DFT results

With DFT (PBEsol), we obtain for an isolated Ni adatom on cubic L1_2 Ni₃Si(100) with mixed Ni/Si termination (outermost atoms shifted to the lowest-energy configuration found without enlarging the as-cut cell) (remark: not checked against measurements; uses lower magnetic states in which it wasn't relaxed) an effective formation energy with chemical potentials set by the stoichiometric bulk crystal at 300 °C of 0.80 eV.
Calculations on the gas-phase reaction YMe3 + H2O → YMe2(OH) + CH4 with ωB97M-V//PBE0-D3(BJ) (remark: not checked against measurements; the reactants first form a complex; the barrier from the reactants' complex may be much higher) yield a single-step enthalpy of the transition state relative to separated reactants at 298 K of -95.8 kJ mol⁻¹, an activation Gibbs energy ΔG‡ at 298 K and 1 bar for a single step, with separated reactants as the zero of energy of -54 kJ mol⁻¹, an activation Gibbs energy ΔG‡ at 500 K and 1 bar for a single step, with separated reactants as the zero of energy of -25 kJ mol⁻¹ and an activation Gibbs energy ΔG‡ at 700 K and 1 bar for a single step, with separated reactants as the zero of energy of 3 kJ mol⁻¹.
Calculations on an O atom (bonded to 4 Zn; 3.32 Å from the defect) at interstitial H (charge -1; as a hydroxyl; nearest metals Zn at 2.5 Å, Zn at 2.5 Å, Zn at 2.5 Å, Zn at 2.6 Å and Zn at 3.1 Å) in amorphous indium gallium zinc oxide with an atomic ratio of In:Ga:Zn = 1:1:4 with DFT (r2SCAN) (remark: such values missed their lab check; a learned potential made the glass; metals trap two of the electrons, and in HSE06 such forms are almost never as stable as charge +1; the sign means little, as η is near 1) yield a ¹⁷O quadrupole coupling C_Q (eQV_zz/h) of -1.55 MHz and a quadrupolar asymmetry parameter η_Q of 0.93.
Calculations on Pca2_1 HfO₂:(Gd,Sc) with 6.25% Gd and 6.25% Sc on the cation sublattice and 3.12% charge-compensating V_O on the O sublattice (zero stress, one Hf₂₈Gd₂Sc₂O₆₂ SQS supercell, best unconstrained minimum-energy path found for switching 32 f.u.) with r2SCAN+rVV10 (remark: not checked against measurements) yield a ferroelectric switching energy barrier of 38.0 meV per formula unit.
With RPBE ΔSCF on r2SCAN+rVV10 geometries, we obtain for a C atom (bonded to 3 H and C; one of 2 alike) of intact adsorbed Ru(EtCp)2 on O-precovered Ru(0001) (0.25 ML, hcp sites, 2×2) (0.99 nm⁻² coverage) (remark: not checked against measurements; the hole is probably overscreened in this small cell) a core-level C 1s binding-energy shift (relative to C bonded to 3 H and C in gaseous Ru(EtCp)2, after adding the adsorbate-free surface's work function) of -0.24 eV.
Calculations on a single gas-phase pair of neutral B and Ca atoms (positive sign corresponds to δ+ on Ca, lowest electronic state obtained) with scalar-relativistic r2SCAN yield an electric dipole moment at an internuclear distance of 1.4 Å of 7.01 D, an electric dipole moment at an internuclear distance of 1.5 Å of 7.23 D, an electric dipole moment at an internuclear distance of 1.6 Å of 7.51 D, an electric dipole moment at an internuclear distance of 1.8 Å of 3.75 D, an electric dipole moment at an internuclear distance of 2 Å of 4.43 D and an electric dipole moment at an internuclear distance of 2.2 Å of 5.00 D.
Calculations on the initial uptake of RuO4 after the inhibitor benzotriazole (100 Pa; a full layer wherever it stays) on bare TiN(100) compared with a-Si₃N₄ terminated by 4.3 NH₂ and 4.3 NH groups per nm² (gas-phase precursor at a pressure of 10 Pa) with transition-state theory on optB88-vdW//r2SCAN+rVV10 (no better than guessing on published processes) (remark: r2SCAN+rVV10 missed its lab check on sticking probabilities; first steps on ideal surfaces, not a film's selectivity; one patch of a glass that a learned potential made; the slab has a lower form; this approach missed its lab check on selectivity; uptake on Si3N4 may be too low; uptake on TiN(100) is rough) yield a log₁₀ of the uptake-rate ratio of TiN(100) to Si₃N₄ at 150 °C of 2.4 and a log₁₀ of the uptake-rate ratio of TiN(100) to Si₃N₄ at 250 °C of 1.5.
With ωB97X-D3(BJ), we obtain for the entrance-channel complex of the gas-phase HfF₄ + SiH₃N(CH₃)₂ → Hf(N(CH₃)₂)F₃ + SiH₃F exchange reaction (2S+1 = 1) a hafnium–fluorine distance for the bond that the reaction cleaves of 1.94 Å, a Hf-F MBO (bond broken on reaction) of 0.88, a silicon–nitrogen distance for the bond that the reaction cleaves of 1.79 Å, a Si-N MBO (bond broken on reaction) of 0.87, a separation of the hafnium and nitrogen atoms between which the reaction forms a bond of 2.41 Å and a Mayer bond index of the Hf-N bond that the reaction creates of 0.35.
With a mean-field microkinetic model on rev-vdW-DF2 (worse than guessing on published processes), we obtain for Rh(acac)(cod)/O₃ thermal ALD of Rh on the Rh(111) substrate with an added H₂ step at the end of each cycle (doses: 10 Pa for 2 s then 100 Pa for 10 s then 100 Pa for 10 s, with 5 s purges, acac: acetylacetonate, cod: 1,5-cyclooctadiene) (remark: this model missed its lab check; the model has no sink for the precursor's carbon, so any that stays limits growth; self-limited growth) a net Rh deposition per ALD cycle at 200 °C of 1.7 atoms/nm², a net Rh deposition per ALD cycle at 300 °C of 1.7 atoms/nm² and a net Rh deposition per ALD cycle at 400 °C of 1.7 atoms/nm².
With r2SCAN-D4/SMD//B3LYP-D4 with no outer waters, we obtain for the aqueous conversion of [Cu(C4H4O4)(H2O)5] (octahedral, doublet, ligand bound by 1 carboxyl O) to [Cu(C4H4O4)(H2O)2] (square planar, doublet, ligand bound by 2 carboxyl O) (balanced by liquid water; ligand, in any protonation state: succinate) (remark: not checked against measurements) a standard ΔG at 25 °C of -1.9 kJ mol⁻¹.
Calculations on the aqueous deprotonation reaction [SnCl(H₂O)₃]⁺ → [SnCl(OH)(H₂O)₂] + H⁺ with ωB97M-V/SMD//B3LYP-D4 with 12 explicit outer waters (remark: this method missed its lab check; the method's mean absolute error on like measurements is 1.6 log units) yield a pKa value at 25 °C of 2.6 and a standard-state reaction Gibbs free energy (25 °C) of 14.7 kJ mol⁻¹.
With rev-vdW-DF2, we obtain for the reaction WO2F2* → WOF2* + O* on W(110) a stretched W-O bond length in the TS geometry (bond breaking) of 2.71 Å, a ν‡ (magnitude of the imaginary frequency, fixed slab) of 52 cm^-1, a Bader charge on the adsorbate in the transition state (net) of -1.71 e and a ZPE(TS) − ZPE(reactant state) of -0.01 eV.
Calculations on an O atom (bonded to O, and to Ti of the surface; one of 2 alike) of intact adsorbed O2 on bare TiN(100) (coverage 0.86 per nm²) with RPBE ΔSCF on r2SCAN+rVV10 geometries (remark: not checked against measurements) yield a XPS chemical shift of O 1s vs. O bonded to 2 H in H₂O(g) (adsorbate-free surface work function added) of -6.19 eV.
With DFT (r2SCAN), we obtain for an O atom (neighbours Ga at 1.78 Å (which has 4 O), Ga at 1.89 Å (4 O), Ga at 1.91 Å (4 O); 2.06 Å from the defect) at an O vacancy (charge +1; the missing O was bonded to 3 Ga; nearest metals Ga at 1.7 Å, Ga at 1.7 Å, Ga at 2.5 Å, Ga at 3.1 Å and Ga at 3.1 Å) in amorphous Ga₂O₃ (remark: a learned potential made the glass; this form is never the stable one in HSE06) a s-projected atomic spin population (PAW sphere) of 0.007 electrons and a spin-up minus spin-down p occupancy of the atom's PAW sphere of 0.048 electrons.
Calculations on a single gas-phase pair of neutral Ne and Al atoms (lowest electronic state found, interaction energy divided by the bare nuclear Coulomb repulsion) with scalar-relativistic r2SCAN (remark: not checked against measurements) yield a Coulomb screening function at an internuclear distance of 2.6 Å of 0.000157, a Coulomb screening function at an internuclear distance of 2.8 Å of 7.57e-05 and a Coulomb screening function at an internuclear distance of 3 Å of 2.9e-05.
Calculations on the reaction O-H* + Si(nPr)Cl3 → O-Si(nPr)Cl2* + HCl (first ligand exchange) on a-SiO₂ surface, OH coverage 4.1 nm⁻² (A = 1.45 nm² per surface cell) with r2SCAN+rVV10 (remark: one patch of a glass that a learned potential made) yield a product-state bond length of the newly formed Si–O bond of 1.65 Å and a product-state bond length of the newly formed H–O bond of 0.97 Å.
Calculations on an extra Al atom in amorphous Ta3N5 (charge +3, mean over cells) with HSE06 on r2SCAN geometries (remark: not checked against measurements; a learned potential made the glass; a lower path may be missing) yield an effective migration barrier over 10 Å, measured from the lowest site of 3.07 eV.
Calculations on the reaction Al(hfac)2* + F* + Hhfac(g) → Al(hfac)3* + HF(g) at a top Al atom (originally bonded to 3 F and 3 O) on fluorinated α-Al2O3(0001), with 10.2 F per nm² (in a rebuilt form of the surface, 1.37 nm² cell) with r2SCAN+rVV10 (remark: not checked against measurements; a state may be metastable; crowded by its periodic images; the starting site has a lower form; the surface has many rebuilt forms, and lower ones may exist) yield a reaction energy of ligand uptake of 0.69 eV.
With r2SCAN+rVV10, we obtain for the reaction Zn-O + HF → Zn-F + H-O of one molecule with one Zn-O bond in amorphous InGaZnO4 (at one 1.99 Å bond picked as typical, with the attacked Zn bonded to 4 O, and the leaving O to 3 Zn and 1 In at angles of 107°, 108° and 126° to the bond) (remark: this method missed its lab check on reaction energies; a learned potential made the glass; other bonds change too; the search is unsure in glasses with a metal; the molecule falls apart with no barrier) a reaction Gibbs energy at 25 °C and 1 bar partial pressure of each gas of 0.59 eV, a reaction Gibbs energy at 400 °C and 1 bar partial pressure of each gas of 1.17 eV and a reaction Gibbs energy at 900 °C and 1 bar partial pressure of each gas of 1.93 eV.
With HSE06-D3//r2SCAN+rVV10, we obtain for N₂H₄ on chlorinated m-HfO₂(1̄11) with 2.3 on-top and 6.9 bridge-bonded Cl per nm² (intact molecule, surface coverage 0.76 nm^-2) (remark: not checked against measurements) an energy of adsorption, negative when adsorption is favorable of -0.72 eV.
With ωB97X-D3(BJ), we obtain for gaseous RuOCl4 (name: tetrachlorooxoruthenium) a Hirshfeld atomic charge of Ru of 0.69 e, a Hirshfeld atomic charge of O of -0.12 e and a charge on each chlorine atom by Hirshfeld partitioning of -0.14 e.
Calculations on wurtzite GaN doped with 37.5% Sc on the cation sites (σ = 0, monodomain, single SQS configuration, Ga₃₀Sc₁₈N₄₈) with DFT (PBEsol) (remark: the same calculation in r2SCAN+rVV10 missed its lab check) yield a d33 of 16.4 pm/V, a d31 of -6.4 pm/V, a d15 of -3.5 pm/V and a d33,f (clamped film, along c) of 8.80 pm/V.
Calculations on the recoil ejection of H from the surface of silicon (100) (clean p(2×2) asymmetric-dimer starting surface, HF uptake 0.8 nm⁻²) (H atom 0.07 Å below the topmost atom, with 1 H-Si bond to the surface, recoil along the outward surface normal, 1.18 nm² cell, 0 K) with r2SCAN molecular dynamics (remark: not checked against measurements) yield a residual outward E_k of escaped H (est., E_recoil = 3.666 eV) of 0.09 eV and a residual outward E_k of escaped H (est., E_recoil = 5.162 eV) of 1.63 eV.
With DFT-LDA, we obtain for perovskite CaTiO3 ((111) film at -2% biaxial strain, space group P21/c, pseudocubic axes a ≤ b ≤ c) (remark: not checked against measurements) a cell parameter a of 3.715 Å, a lattice constant b of 3.754 Å, a c of 3.754 Å, a formula-unit volume of 52.29 Å3, an avg. ∠M–X–M (X = anion linking MX₆ octahedra) of 152.3 ° and a maximum absolute deviation of the lattice angles α, β, γ from 90° of 1.9 °.
Calculations on an adlayer of EtCp on Ni/Si-terminated NiSi(010) (axes b < a < c) (in-plane cell area 1.73 nm²) with r2SCAN+rVV10//rev-vdW-DF2 (remark: not checked against measurements; lies above a mixture of thinner and denser layers in rev-vdW-DF2) yield a mean formation energy per adsorbate at 4.0 per nm², against CH₄(g) and H₂(g) of 7.21 eV.
With ωB97M-V//ωB97X-D3(BJ), we obtain for the gas-phase dissociation SiH2(tBu)⁻ → SiH(tBu)⁻ + H (remark: not checked against measurements) a reaction energy for dissociation at 0 K of 3.36 eV.
Calculations on Mo(CO)₆(a) → Mo(CO)₅(a) + CO(a) on the molybdenum (321) surface with harmonic transition-state theory on rev-vdW-DF2 (remark: this method missed its lab check on barriers; no saddle, as the path falls straight to the products) yield a log10(k_1/s⁻¹), forward step, T = 200 °C of 9.1, a log10(k_1/s⁻¹), forward step, T = 300 °C of 9.8, a log10(k_1/s⁻¹), forward step, T = 400 °C of 10.3, a log10 of the site-normalized backward rate constant in s⁻¹ at unit coverages, 300 °C of -0.1 and a log10 γ at 300 °C, γ = reaction probability per gas-surface collision of 0.0.
Calculations on the reaction Si-C + H2O → Si-OH + H-C of one molecule with one Si-C bond in amorphous Si₃₆N₂₂C₂₈H₅₄ (SiCN:H, [H] = 39 at.%) (one bond chosen as representative, 1.89 Å long, coordination 3 N + 1 C at the attacked Si and 2 H + 2 Si at the leaving C, angles to the bond at that C 107°, 110°, 115°) with r2SCAN+rVV10 (remark: the glass is a bond-switching model) yield a ΔE_ZPE (free gas + empty glass → pre-reactive complex) of 0.07 eV, a ZPE correction to the barrier measured from the separated reactants (free gas and empty glass) of -0.06 eV and a ΔE_ZPE for the reaction (starting from the free gas and the empty glass) of 0.15 eV.
With CCSD(T)//ωB97X-D3(BJ), we obtain for the gas-phase dissociative ionization e⁻ + SiMe2(NEtMe) → SiMe(NEtMe) + CH3⁺ + 2 e⁻ (remark: not checked against measurements) a reaction threshold energy from thermochemistry at 0 K of 11.79 eV.
Calculations on a surface Co atom (bonded to 9 Co, and to Cl of the adsorbate; level with the adsorbate-free surface's top heavy atom; one of 3 alike) beside reacted MoO2Cl2 (split into ClMoO2 (on Co) and Cl (on Co)) on bare Co(0001) surface (1.19 nm⁻² coverage) with r2SCAN ΔSCF on r2SCAN+rVV10 geometries (remark: its lab check passed, but had no case like this; other products may be lower; about the mean of a spin-split line) yield a Co 2p3/2 binding energy shift relative to the substrate peak of -0.15 eV, a Co 2p3/2 CLS in the initial-state approximation, relative to the substrate peak of -0.13 eV and a relaxation contribution to the Co 2p3/2 chemical shift with respect to the substrate peak of -0.02 eV.
Calculations on an O atom (bonded to 1 In and 2 Ga at 1.83 to 2.25 Å) in amorphous indium gallium zinc oxide with an atomic ratio of In:Ga:Zn = 1:4:1 (defect-free, melt-quenched sample 1) with r2SCAN with semicore states (remark: such values missed their lab check; a learned potential made the glass) yield a ¹⁷O quadrupole coupling C_Q (eQV_zz/h) of 5.29 MHz.
With r2SCAN+rVV10, we obtain for one Al atom on suspended single-layer 1H-MoTe₂ with two vertically aligned Te vacancies, one per face (remark: not checked against measurements; may not be converged; leaving the opening costs more) an energy barrier for passing through the monolayer from its lowest-energy site of 1.03 eV.